Simulation summary

We ran r2SCAN on interstitial K in luzonite Ga3AlAs4 [P-43m] (an ordered alloy) (remark: this charge state isn't settled) and found that its shortest K–As separation, defect charge -1 is 2.82 Å.